First-principles data

ZrScGe₄ (space group Amm2) was studied in r²SCAN, where its V/N equals 18.3 Å^3/atom. A Pt atom occupying a Pb lattice site (site 2 of 2) in Pb₃O₄ (lead tetroxide) (space group Pbam) (1/12 substitution) was studied in HSE, where its theoretical largest energy gap near the Fermi level equals 1.803 eV and its theoretical E_gap (HOMO-LUMO) equals 1.803 eV. In the lab, undoped Pb3O4 (red lead, P42/mbc) shows a band gap of 2.25 eV. Within GGA-PBEsol, Zn2VO4 (space group C2/m) is found to have a V/N of 11.2 Å^3/atom. TaLa₂N₃O (space group Immm) was studied in HSE, where its a-axis length equals 3.974 angstrom, its b lattice parameter equals 4.051 angstrom, its c-axis lattice parameter equals 12.80 angstrom, its volumetric mass density equals 8.326 g cm⁻³, its average nearest-neighbor distance equals 2.140 angstrom and its minimum distance between any two atoms equals 1.987 angstrom. A Cd atom occupying a Pd lattice site (12-fold site) in AlPd₅Hf (space group P4/mmm) (1/20 substitution) was studied in HSE, where its ΔE_sub equals 1.26 eV. Within r²SCAN, a neutral Cu-on-Si antisite (site 1 of 4) in La2NiCuSi4 (space group Amm2) (32-atom cell) is found to have an electronic density of states near the Fermi level (within about 0.4 eV) of 0.359 states/eV per atom. a ScYTe₃(010) slab (space group P2₁/m) (film thickness 4.2 Å) was studied in GGA-PBEsol, where its electron affinity equals 4.13 eV. A Bi atom occupying a Se lattice site (site 2 of 3) in SrPSe₃ (space group P2₁/c) (1/24 substitution) was studied in r²SCAN, where its theoretical largest energy gap near the Fermi level equals 1.129 eV and its theoretical E_gap (HOMO-LUMO) equals 0.485 eV. Within GGA-PBEsol, the (101) surface of CoSn2 (space group I4/mcm) (6.1 Å film) is found to have an electronic density of states near the Fermi level (within about 0.2 eV) of 0.754 states/eV per atom. A neutral Cu vacancy in SrCu2Se2 (space group P-3m1) (45-atom cell, from the pure elements) was studied in PBEsol+D3(BJ) (remark: doubtful: it includes the strain energy of another functional's geometry), where its formation energy equals 0.05 eV. Mo substituting for Ta in TiTaNbRh (space group F-43m) (1 in 8) was studied in r²SCAN, where its electronic density of states near the Fermi level (within about 0.4 eV) equals 0.817 states/eV per atom. Within r²SCAN+SOC, a N atom occupying a S lattice site (next to 2 Mo and 1 Ta) in a sheet of MoTaS₂Se₂ (1/12 substitution) is found to have an electronic density of states near the Fermi level (within about 0.4 eV) of 0.453 states/eV per atom. a PtLaBN(100) slab (space group P4/nmm) (film thickness 9.5 Å) was studied in rMS-RPBEl (remark: doubtful: it includes the strain energy of another functional's geometry), where its surface formation energy equals 1.60 J/m². The (11-20) surface of NiCuAl3 (space group R3m) (8.3 Å film) was studied in DFT-LDA, where its WF equals 4.46 eV. Within GGA-PBEsol, Mn₃Ni₂O₈ (space group C2/m) is found to have a largest local magnetic moment (spin contribution) of 2.387 μB. a Ga₃Co₂V(110) slab (space group P4/mmm) (film thickness 7.9 Å) was studied in HSE, where its WF equals 4.43 eV.